Relaxed structures from a DFT study of interstitial O near the interface of amorphous HfO2 on monolayer MoS2

They can include metastable forms and reference structures, such as a clean host or a free molecule. Learned potentials proposed many of the starting structures, and made any amorphous part.

A periodic cell (H8Hf46Mo16O97S32, charge +1, net moment 1 μB), relaxed in r2SCAN+rVV10:
199
Lattice="12.6898 0 0 0 10.9897 0 0 0 19.6023" pbc="T T T"
S 7.637 1.265 1.544
S 6.049 4.011 1.542
S 9.254 4.005 1.538
S 1.323 6.766 1.548
S 7.644 6.774 1.527
S 10.843 6.762 1.516
S 12.437 9.528 1.538
S 1.324 1.251 1.605
S 4.46 1.265 1.583
S 10.826 1.266 1.591
S 2.887 4.002 1.586
S 12.435 4.004 1.558
S 4.455 6.779 1.575
S 2.908 9.53 1.572
S 6.054 9.523 1.584
S 9.243 9.538 1.57
Mo 12.415 0.342 3.135
Mo 6.06 0.36 3.131
Mo 9.222 0.366 3.121
Mo 1.31 3.092 3.149
Mo 4.482 3.1 3.132
Mo 7.651 3.106 3.087
Mo 10.835 3.114 3.117
Mo 2.894 5.845 3.125
Mo 6.068 5.85 3.094
Mo 9.239 5.854 3.07
Mo 12.422 5.85 3.095
Mo 1.319 8.592 3.107
Mo 4.481 8.599 3.136
Mo 7.646 8.591 3.103
Mo 10.848 8.59 3.078
Mo 2.894 0.35 3.161
S 9.232 4.039 4.647
S 7.662 6.76 4.642
S 10.815 6.759 4.625
S 9.25 9.483 4.624
S 12.421 9.482 4.649
S 1.286 1.253 4.704
S 4.486 1.276 4.705
S 7.641 1.294 4.674
S 10.802 1.28 4.675
S 2.909 4.023 4.699
S 6.085 4.029 4.657
S 12.411 4.044 4.673
S 1.309 6.762 4.671
S 4.497 6.754 4.672
S 2.89 9.49 4.697
S 6.079 9.508 4.691
H 8.998 10.137 6.682
H 11.237 7.48 6.975
H 8.999 3.436 7.136
O 2.476 2.098 7.213
O 12.036 2.618 7.33
O 11.887 10.715 7.256
H 6.265 5.468 7.409
O 12.117 7.562 7.364
O 9.134 10.819 7.351
Hf 10.699 1.235 7.53
O 6.676 6.342 7.535
O 1.572 4.81 7.597
O 3.618 6.667 7.622
O 5.308 3.924 7.778
O 4.293 9.85 7.799
O 8.928 2.854 7.914
O 1.889 9.836 7.952
O 5.157 1.139 8.246
Hf 3.087 0.575 8.301
Hf 1.014 2.902 8.321
Hf 3.574 4.771 8.257
O 11.009 5.034 8.33
Hf 12.643 9.342 8.388
Hf 0.091 5.873 8.55
O 7.552 9.015 8.467
Hf 6.576 2.637 8.634
Hf 3.238 8.277 8.611
Hf 5.967 10.255 8.823
O 1.282 7.565 9.049
O 7.484 0.717 9.24
Hf 7.189 7.082 9.235
O 1.023 1.161 9.277
O 10.449 0.756 9.435
O 9.103 6.476 9.403
O 10.694 8.888 9.402
Hf 9.085 10.1 9.396
O 7.465 4.45 9.541
O 2.965 3.239 9.574
Hf 9.598 4.446 9.586
O 5.283 8.133 9.552
O 0.576 4.303 9.891
O 3.683 5.597 10.149
O 3.149 0.237 10.309
O 0.426 9.759 10.346
O 12.191 6.585 10.441
O 5.938 2.586 10.504
O 11.111 3.233 10.568
O 3.046 8.351 10.745
O 8.432 8.58 10.845
O 5.769 10.613 10.761
Hf 10.204 7.396 10.914
O 8.539 2.697 11.009
O 6.487 6.268 11.073
Hf 1.156 0.575 11.165
Hf 0.871 7.992 11.152
Hf 10.285 1.615 11.3
Hf 4.612 7.024 11.266
O 8.854 10.976 11.309
Hf 7.08 1.105 11.405
Hf 2.937 4.039 11.425
O 10.252 5.384 11.364
Hf 6.839 4.21 11.531
Hf 12.192 4.713 11.611
Hf 4.021 10.23 11.833
O 1.497 5.465 11.969
O 1.766 2.356 12.09
O 11.639 8.311 12.108
O 12.035 0.817 12.182
O 4.879 4.283 12.267
O 5.223 8.645 12.482
O 2.055 10.294 12.475
Hf 8.25 9.347 12.748
O 4.517 0.661 13.043
O 6.843 2.478 13.037
O 8.201 4.725 13.013
O 9.282 7.443 12.983
O 1.52 7.934 13.016
O 3.762 6.582 13.106
O 7.117 10.922 13.17
O 9.814 1.759 13.299
O 12.312 3.645 13.389
O 9.954 9.893 13.498
O 2.788 4.071 13.686
O 12.203 6.218 13.689
Hf 1.804 6.133 13.963
Hf 11.054 8.011 14.024
Hf 11.198 0.407 14.091
Hf 1.32 2.665 14.124
Hf 8.513 3.06 14.25
O 6.049 6.001 14.16
Hf 5.02 7.773 14.315
Hf 5.883 0.929 14.433
Hf 4.659 4.52 14.415
Hf 8.08 6.332 14.381
O 7.192 8.359 14.396
Hf 1.607 9.498 14.352
O 12.264 9.66 14.526
O 1.732 0.602 14.645
O 3.543 9.112 14.836
O 4.774 2.554 15.122
O 10.051 6.242 15.144
Hf 11.601 4.842 15.188
O 0.981 4.66 15.317
O 12.456 1.801 15.369
O 3.474 5.922 15.444
O 1.278 7.583 15.37
O 7.514 1.831 15.536
O 10.184 3.354 15.459
O 7.853 4.58 15.486
O 5.696 10.335 15.654
O 10.194 0.555 15.781
O 9.966 8.746 15.851
O 2.23 2.651 16.15
O 5.247 7.811 16.361
O 7.889 6.964 16.474
Hf 1.309 0.754 16.648
O 5.341 4.571 16.555
O 12.016 6.437 16.626
Hf 7.085 8.905 16.565
O 1.635 9.749 16.603
Hf 3.926 9.593 16.824
Hf 11.051 2.13 16.965
Hf 4.243 2.535 17.084
Hf 10.197 7.156 17.113
O 8.091 10.534 17.09
O 3.358 0.587 17.242
O 11.983 3.941 17.166
Hf 0.854 7.801 17.247
Hf 1.299 4.157 17.265
Hf 7.253 5.088 17.314
Hf 10.255 10.216 17.334
O 12.102 0.304 17.44
Hf 3.9 6.113 17.414
Hf 7.69 1.544 17.504
O 1.73 6.02 17.832
O 3.073 8.017 17.778
O 11.648 8.591 17.853
O 5.768 1.629 17.95
O 3.314 4.104 18.007
O 7.909 3.429 18.069
O 5.668 9.456 18.126
O 9.689 1.23 18.177
O 9.212 5.683 18.215
O 0.988 2.256 18.35
O 9.005 8.562 18.251
O 5.748 6.118 18.505
H 5.86 10.283 18.59
H 9.581 4.938 18.705
O 12.421 2.03 18.867
H 5.938 6.847 19.108
H 8.906 8.474 19.206

A periodic cell (H8Hf46Mo16O97S32, charge +1, net moment 1 μB), relaxed in r2SCAN+rVV10:
199
Lattice="12.6898 0 0 0 10.9897 0 0 0 19.6023" pbc="T T T"
S 1.183 1.502 1.531
S 4.343 1.508 1.53
S 7.514 1.512 1.523
S 10.694 1.532 1.544
S 2.759 4.237 1.548
S 5.931 4.241 1.525
S 9.111 4.233 1.549
S 12.277 4.224 1.538
S 1.19 6.979 1.506
S 4.34 7 1.528
S 7.517 6.99 1.502
S 10.698 6.969 1.492
S 12.298 9.748 1.476
S 2.776 9.753 1.511
S 5.925 9.762 1.536
S 9.107 9.775 1.506
Mo 1.184 8.818 3.045
Mo 7.515 8.826 3.048
Mo 10.711 8.819 3.019
Mo 2.759 0.587 3.088
Mo 5.932 0.592 3.086
Mo 9.103 0.597 3.07
Mo 12.282 0.574 3.066
Mo 1.175 3.323 3.103
Mo 4.351 3.331 3.091
Mo 7.517 3.339 3.084
Mo 10.698 3.343 3.107
Mo 2.769 6.076 3.082
Mo 5.935 6.083 3.067
Mo 9.101 6.079 3.061
Mo 12.286 6.071 3.062
Mo 4.349 8.829 3.078
S 1.164 1.478 4.636
S 4.347 1.498 4.644
S 7.519 1.504 4.641
S 10.685 1.484 4.642
S 2.774 4.248 4.647
S 5.938 4.264 4.633
S 9.098 4.269 4.648
S 1.182 6.996 4.616
S 4.361 6.998 4.629
S 7.522 7.008 4.611
S 10.689 7.002 4.589
S 2.757 9.731 4.624
S 5.946 9.738 4.633
S 9.12 9.715 4.56
S 12.286 9.712 4.574
S 12.285 4.267 4.652
H 9.067 10.08 6.724
H 11.195 7.406 7.095
O 2.504 1.997 7.176
H 9.077 3.385 7.176
O 11.916 10.644 7.24
O 12.094 2.55 7.295
H 6.347 5.392 7.447
O 12.121 7.491 7.353
O 9.183 10.778 7.375
O 6.773 6.263 7.54
Hf 10.752 1.18 7.593
O 1.627 4.747 7.592
O 3.673 6.601 7.619
O 5.365 3.85 7.783
O 4.337 9.779 7.807
O 8.998 2.765 7.921
O 1.929 9.768 7.941
O 5.207 1.065 8.248
Hf 3.129 0.501 8.313
Hf 1.064 2.834 8.318
Hf 3.633 4.705 8.275
O 11.037 4.967 8.328
Hf 12.678 9.268 8.391
O 7.611 8.949 8.489
Hf 0.128 5.798 8.562
Hf 3.275 8.208 8.619
Hf 6.629 2.557 8.668
Hf 6.013 10.181 8.849
O 1.311 7.505 9.027
O 7.538 0.643 9.263
O 1.063 1.097 9.281
Hf 7.252 7.013 9.261
O 9.156 6.407 9.44
O 10.743 8.813 9.409
Hf 9.141 10.028 9.438
O 10.527 0.676 9.479
O 3.001 3.155 9.55
O 7.526 4.359 9.558
Hf 9.654 4.373 9.622
O 5.335 8.061 9.555
O 0.593 4.23 9.862
O 3.76 5.498 10.156
O 3.191 0.152 10.313
O 0.458 9.696 10.336
O 5.987 2.505 10.529
O 12.242 6.52 10.451
O 11.158 3.152 10.586
O 3.085 8.259 10.736
O 5.813 10.549 10.776
O 8.495 8.512 10.876
O 8.597 2.613 11.04
Hf 10.264 7.321 10.969
O 6.541 6.19 11.084
Hf 1.189 0.5 11.181
Hf 0.9 7.939 11.165
Hf 4.66 6.952 11.274
O 8.926 10.904 11.343
Hf 7.143 1.026 11.44
Hf 10.358 1.537 11.365
Hf 3.019 3.929 11.447
O 10.304 5.306 11.383
Hf 6.905 4.126 11.565
Hf 12.253 4.639 11.638
Hf 4.067 10.165 11.858
O 1.578 5.335 11.954
O 1.83 2.268 12.077
O 11.686 8.248 12.148
O 12.096 0.724 12.236
O 4.952 4.201 12.285
O 5.26 8.571 12.477
O 2.092 10.201 12.467
Hf 8.344 9.27 12.797
O 8.257 4.631 13.049
O 9.345 7.36 13.018
O 1.545 7.84 13.013
O 4.568 0.601 13.055
O 6.908 2.389 13.061
O 3.803 6.515 13.108
O 7.165 10.824 13.182
O 9.873 1.66 13.348
O 12.333 3.51 13.36
O 12.237 6.079 13.574
O 10.026 9.812 13.574
O 2.872 3.954 13.672
Hf 1.869 6.026 13.96
Hf 1.377 2.559 14.135
Hf 11.141 7.878 14.107
Hf 11.255 0.337 14.202
O 6.077 5.914 14.179
Hf 8.592 2.972 14.319
Hf 5.061 7.699 14.316
Hf 4.723 4.403 14.443
Hf 8.107 6.242 14.397
O 7.23 8.277 14.398
Hf 1.66 9.417 14.365
Hf 5.945 0.84 14.451
O 12.316 9.541 14.609
O 1.721 0.513 14.654
O 3.625 9.102 14.813
Hf 11.633 4.719 15.115
O 10.034 6.075 15.132
O 4.87 2.458 15.161
O 1.016 4.532 15.266
O 1.521 7.499 15.349
O 12.511 1.774 15.415
O 3.519 5.772 15.45
O 7.579 1.72 15.549
O 10.228 3.229 15.537
O 7.843 4.478 15.525
O 5.755 10.268 15.692
O 10.252 0.511 15.876
O 9.954 8.649 15.895
O 2.354 2.564 16.093
O 12.043 6.665 16.197
O 5.275 7.739 16.349
O 7.907 6.878 16.488
O 5.359 4.47 16.621
Hf 7.129 8.828 16.561
O 1.695 9.657 16.629
Hf 1.314 0.709 16.72
Hf 3.949 9.499 16.832
Hf 4.292 2.432 17.112
O 11.969 4.177 17.094
Hf 10.235 7.04 17.093
O 8.124 10.433 17.15
Hf 11.253 2.111 17.182
Hf 0.898 7.719 17.194
O 3.388 0.504 17.304
Hf 1.325 3.973 17.251
Hf 7.274 5.016 17.351
Hf 3.888 5.99 17.416
Hf 10.325 10.127 17.381
O 12.129 0.121 17.491
Hf 7.777 1.454 17.51
O 1.686 5.92 17.802
O 3.133 7.907 17.807
O 11.696 8.384 17.944
O 5.841 1.492 17.954
O 0.641 2.233 18.021
O 3.326 3.991 18.059
O 5.71 9.352 18.146
O 7.845 3.344 18.157
O 9.265 5.561 18.205
O 9.726 1.063 18.271
O 9.066 8.438 18.294
H 9.716 4.736 18.507
O 5.741 6.102 18.528
H 5.919 10.22 18.523
O 10.704 3.297 18.832
H 5.908 6.981 18.894
H 8.977 8.184 19.217

A periodic cell (H8Hf46Mo16O97S32, charge +2), relaxed in r2SCAN+rVV10:
199
Lattice="12.6898 0 0 0 10.9897 0 0 0 19.6023" pbc="T T T"
S 7.675 1.406 1.518
S 10.875 1.411 1.536
S 6.087 4.15 1.537
S 9.284 4.134 1.518
S 12.474 4.133 1.539
S 1.369 6.886 1.542
S 7.675 6.894 1.509
S 10.878 6.877 1.492
S 12.481 9.645 1.502
S 9.285 9.668 1.516
S 1.359 1.402 1.555
S 4.505 1.408 1.561
S 2.932 4.145 1.587
S 4.499 6.908 1.574
S 2.948 9.654 1.554
S 6.09 9.655 1.56
Mo 9.273 5.979 3.045
Mo 10.884 8.72 3.033
Mo 2.927 0.489 3.124
Mo 6.102 0.493 3.102
Mo 9.272 0.497 3.064
Mo 12.451 0.473 3.085
Mo 1.347 3.223 3.129
Mo 4.523 3.233 3.122
Mo 7.689 3.24 3.068
Mo 10.869 3.244 3.084
Mo 2.937 5.979 3.127
Mo 6.106 5.985 3.087
Mo 12.453 5.973 3.075
Mo 1.355 8.719 3.084
Mo 4.52 8.731 3.119
Mo 7.689 8.727 3.064
S 7.697 1.415 4.633
S 10.842 1.398 4.628
S 6.129 4.16 4.643
S 9.274 4.167 4.623
S 12.437 4.163 4.65
S 7.707 6.903 4.617
S 10.848 6.895 4.587
S 9.296 9.624 4.571
S 12.448 9.618 4.601
S 1.325 1.383 4.655
S 4.525 1.4 4.671
S 2.942 4.145 4.682
S 1.337 6.892 4.65
S 4.54 6.894 4.665
S 2.927 9.632 4.661
S 6.13 9.644 4.656
H 9.057 10.093 6.719
H 11.135 7.431 7.114
O 2.461 2.025 7.174
H 9.033 3.408 7.175
O 11.854 10.654 7.225
O 12.045 2.569 7.289
H 6.292 5.421 7.438
O 12.068 7.514 7.35
O 9.121 10.808 7.36
O 6.713 6.295 7.533
Hf 10.701 1.197 7.59
O 1.574 4.768 7.58
O 3.617 6.626 7.609
O 5.311 3.875 7.774
O 4.285 9.803 7.808
O 8.948 2.792 7.923
O 1.876 9.794 7.935
Hf 3.079 0.523 8.315
O 5.151 1.091 8.252
Hf 1.012 2.858 8.317
Hf 3.58 4.73 8.268
O 10.986 4.989 8.328
Hf 12.627 9.292 8.389
O 7.552 8.971 8.484
Hf 0.077 5.824 8.551
Hf 3.223 8.231 8.616
Hf 6.572 2.584 8.669
Hf 5.961 10.206 8.847
O 1.258 7.529 9.022
O 7.484 0.67 9.259
O 1.009 1.118 9.276
Hf 7.188 7.034 9.261
O 9.096 6.427 9.432
O 10.685 8.835 9.4
Hf 9.083 10.051 9.428
O 10.479 0.693 9.473
O 2.945 3.177 9.546
O 7.461 4.389 9.56
Hf 9.592 4.396 9.617
O 5.274 8.08 9.558
O 0.55 4.255 9.858
O 3.703 5.519 10.153
O 3.136 0.177 10.314
O 0.406 9.716 10.336
O 12.187 6.542 10.443
O 5.929 2.532 10.531
O 11.109 3.175 10.577
O 3.024 8.281 10.738
O 5.763 10.572 10.776
O 8.433 8.535 10.861
O 8.543 2.643 11.029
Hf 10.205 7.344 10.954
O 6.473 6.212 11.092
Hf 1.135 0.518 11.176
Hf 0.849 7.956 11.163
Hf 4.592 6.974 11.28
O 8.869 10.928 11.335
Hf 7.087 1.054 11.438
Hf 10.298 1.565 11.353
Hf 2.95 3.954 11.443
O 10.249 5.328 11.377
Hf 6.837 4.153 11.568
Hf 12.2 4.666 11.617
Hf 4.017 10.196 11.859
O 1.521 5.374 11.951
O 1.777 2.287 12.087
O 11.628 8.272 12.138
O 12.04 0.754 12.231
O 4.872 4.216 12.3
O 5.202 8.597 12.473
O 2.039 10.223 12.469
Hf 8.272 9.291 12.778
O 8.196 4.661 13.047
O 9.277 7.389 13.002
O 1.486 7.855 13.018
O 4.527 0.628 13.056
O 6.865 2.419 13.065
O 3.744 6.542 13.134
O 7.118 10.857 13.183
O 9.823 1.7 13.342
O 12.299 3.564 13.365
O 12.165 6.109 13.561
O 9.962 9.831 13.556
O 2.769 4.005 13.698
Hf 1.806 6.051 13.971
Hf 1.318 2.572 14.141
Hf 11.064 7.933 14.088
Hf 11.192 0.352 14.173
O 6.008 5.938 14.196
Hf 8.541 3.009 14.317
Hf 5.016 7.742 14.318
Hf 8.038 6.275 14.39
O 7.167 8.307 14.388
Hf 1.608 9.437 14.363
Hf 5.903 0.871 14.453
Hf 4.648 4.436 14.453
O 12.262 9.573 14.591
O 1.696 0.536 14.663
O 3.568 9.124 14.816
Hf 11.566 4.794 15.062
O 9.973 6.135 15.117
O 4.811 2.484 15.156
O 12.452 1.773 15.388
O 0.887 4.553 15.377
O 1.458 7.521 15.357
O 10.226 3.297 15.524
O 7.813 4.514 15.53
O 3.427 5.773 15.478
O 7.534 1.766 15.559
O 5.702 10.287 15.684
O 10.186 0.534 15.857
O 9.896 8.7 15.885
O 2.302 2.595 16.106
O 11.984 6.682 16.2
O 5.21 7.759 16.36
O 7.841 6.921 16.468
O 5.303 4.493 16.625
Hf 7.075 8.87 16.573
O 1.641 9.676 16.628
Hf 1.271 0.721 16.709
Hf 3.894 9.526 16.835
Hf 11.192 2.062 17.103
Hf 4.264 2.452 17.11
Hf 10.163 7.083 17.078
Hf 0.833 7.742 17.2
O 8.072 10.481 17.157
O 3.332 0.532 17.309
Hf 1.335 3.983 17.314
O 11.838 4.349 17.313
Hf 7.228 5.049 17.354
Hf 3.844 6.042 17.421
Hf 10.258 10.151 17.382
O 12.082 0.115 17.462
Hf 7.742 1.506 17.524
O 1.636 5.952 17.823
O 3.076 7.941 17.819
O 11.621 8.407 17.943
O 5.799 1.511 17.951
O 0.525 2.275 17.981
O 3.275 4.004 18.078
O 5.651 9.401 18.149
O 7.803 3.389 18.167
O 9.184 5.646 18.214
O 9.72 1.133 18.259
O 10.946 3.741 18.301
O 8.976 8.475 18.274
H 9.715 4.828 18.407
O 5.698 6.125 18.534
H 5.856 10.282 18.502
H 5.871 6.999 18.91
H 8.875 8.19 19.187

A periodic cell (H8Hf46Mo16O97S32, charge -1, net moment 1 μB), relaxed in r2SCAN+rVV10:
199
Lattice="12.6898 0 0 0 10.9897 0 0 0 19.6023" pbc="T T T"
O 1.713 0.979 0.222
S 7.856 1.126 1.529
S 11.08 1.121 1.54
S 0.004 3.866 1.526
S 9.484 3.873 1.508
S 7.863 6.636 1.547
S 11.084 6.614 1.504
S 0.006 9.36 1.533
S 4.703 1.123 1.611
S 3.151 3.87 1.604
S 6.271 3.888 1.564
S 1.585 6.625 1.569
S 4.698 6.646 1.635
S 3.169 9.378 1.609
S 6.293 9.371 1.611
S 9.49 9.374 1.569
S 1.595 1.077 1.695
Mo 6.305 0.22 3.144
Mo 9.46 0.234 3.085
Mo 12.625 0.165 3.117
Mo 1.556 2.982 3.141
Mo 7.889 2.973 3.07
Mo 11.075 2.977 3.072
Mo 6.307 5.71 3.131
Mo 9.479 5.707 3.058
Mo 12.661 5.699 3.081
Mo 1.565 8.448 3.13
Mo 11.106 8.434 3.073
Mo 7.891 8.452 3.122
Mo 3.172 0.181 3.201
Mo 4.725 2.961 3.161
Mo 3.139 5.699 3.16
Mo 4.726 8.456 3.186
S 7.901 1.164 4.648
S 11.023 1.161 4.641
S 9.484 3.889 4.616
S 12.634 3.896 4.648
S 11.057 6.604 4.609
S 9.513 9.361 4.618
S 1.51 1.112 4.664
S 4.75 1.14 4.736
S 3.145 3.881 4.723
S 6.345 3.877 4.675
S 1.529 6.612 4.681
S 4.739 6.606 4.715
S 7.925 6.615 4.654
S 3.126 9.33 4.741
S 12.657 9.335 4.66
S 6.338 9.377 4.716
H 8.989 10.135 6.674
H 11.2 7.531 6.963
H 8.924 3.48 7.138
O 2.401 2.132 7.237
O 11.855 10.747 7.282
O 9.095 10.823 7.343
O 11.968 2.663 7.372
H 6.217 5.544 7.403
O 12.062 7.605 7.392
Hf 10.651 1.257 7.511
O 1.509 4.854 7.612
O 6.62 6.417 7.551
O 3.558 6.728 7.615
O 5.25 3.982 7.782
O 4.234 9.896 7.831
O 8.842 2.908 7.922
O 1.836 9.874 7.987
Hf 3.023 0.615 8.325
O 5.091 1.195 8.267
Hf 0.957 2.948 8.348
Hf 3.515 4.834 8.252
O 10.948 5.076 8.357
Hf 12.592 9.376 8.428
O 7.483 9.066 8.491
Hf 6.515 2.696 8.643
Hf 0.026 5.918 8.568
Hf 3.184 8.316 8.645
Hf 5.906 10.313 8.848
O 1.226 7.6 9.072
O 7.426 0.772 9.235
O 0.966 1.211 9.31
Hf 7.122 7.134 9.265
O 10.381 0.818 9.424
O 9.039 6.534 9.426
O 10.634 8.95 9.427
Hf 9.023 10.153 9.405
O 2.912 3.306 9.576
O 7.386 4.524 9.556
Hf 9.523 4.498 9.611
O 5.214 8.181 9.583
O 0.541 4.362 9.929
O 3.61 5.679 10.135
O 3.094 0.286 10.328
O 12.098 6.647 10.439
O 0.38 9.796 10.381
O 5.874 2.644 10.512
O 11.051 3.298 10.579
O 2.979 8.399 10.783
O 5.719 10.679 10.781
O 8.365 8.644 10.859
O 8.483 2.761 10.993
Hf 10.133 7.458 10.954
O 6.422 6.337 11.104
Hf 1.09 0.626 11.203
Hf 0.798 8.014 11.192
O 8.798 0.049 11.312
Hf 10.235 1.671 11.305
Hf 4.536 7.066 11.314
Hf 7.027 1.174 11.423
Hf 2.825 4.127 11.419
O 10.17 5.438 11.387
Hf 6.752 4.274 11.546
Hf 12.116 4.791 11.636
Hf 3.962 10.294 11.86
O 1.43 5.603 11.953
O 1.705 2.422 12.094
O 11.564 8.368 12.138
O 11.968 0.868 12.196
O 4.782 4.399 12.254
O 5.171 8.713 12.483
O 2.014 10.388 12.518
Hf 8.192 9.418 12.769
O 4.476 0.738 13.045
O 6.773 2.557 13.027
O 8.108 4.799 13.019
O 9.207 7.512 12.996
O 1.427 8.034 13.049
O 7.071 0.018 13.191
O 3.675 6.691 13.16
O 9.732 1.814 13.287
O 12.237 3.705 13.363
O 9.892 9.95 13.52
O 12.117 6.272 13.616
O 2.694 4.165 13.67
Hf 1.718 6.217 13.995
Hf 11.11 0.482 14.142
Hf 1.249 2.724 14.148
Hf 10.996 8.059 14.085
O 5.94 6.088 14.187
Hf 8.456 3.141 14.269
Hf 4.964 7.895 14.344
Hf 4.556 4.605 14.437
Hf 7.976 6.411 14.382
O 7.118 8.445 14.395
Hf 1.54 9.599 14.402
Hf 5.823 1.016 14.455
O 12.185 9.711 14.571
O 1.629 0.682 14.696
O 3.502 9.255 14.841
O 4.703 2.639 15.121
Hf 11.486 4.923 15.14
O 9.905 6.284 15.126
O 12.358 1.902 15.331
O 0.856 4.717 15.316
O 10.11 3.408 15.432
O 1.348 7.681 15.386
O 7.446 1.925 15.537
O 7.725 4.651 15.495
O 3.36 5.95 15.482
O 5.657 10.432 15.675
O 10.093 0.674 15.798
O 9.807 8.852 15.877
O 2.174 2.75 16.121
O 11.899 6.806 16.277
O 5.185 7.94 16.369
O 7.782 7.049 16.464
O 5.212 4.632 16.593
Hf 7.029 9.022 16.608
O 1.571 9.825 16.66
Hf 1.204 0.874 16.754
Hf 3.84 9.664 16.857
Hf 11.131 2.256 17.013
Hf 4.153 2.627 17.094
O 11.72 4.304 17.129
Hf 10.082 7.252 17.098
O 3.296 0.68 17.239
Hf 0.736 7.903 17.234
O 8.002 10.678 17.169
Hf 1.125 4.159 17.285
Hf 7.138 5.197 17.32
O 11.99 0.26 17.382
Hf 3.728 6.143 17.448
Hf 10.176 10.336 17.353
Hf 7.664 1.692 17.512
O 1.503 6.102 17.83
O 3.003 8.06 17.802
O 5.719 1.749 17.92
O 0.379 2.407 17.949
O 11.497 8.595 17.939
O 3.147 4.178 18.041
O 7.787 3.572 18.131
O 9.678 1.418 18.18
O 9.103 5.791 18.216
O 8.828 8.639 18.229
O 5.588 9.571 18.156
O 5.615 6.219 18.486
H 5.784 10.413 18.593
H 9.481 5.02 18.658
H 5.776 6.969 19.071
H 8.737 8.531 19.183
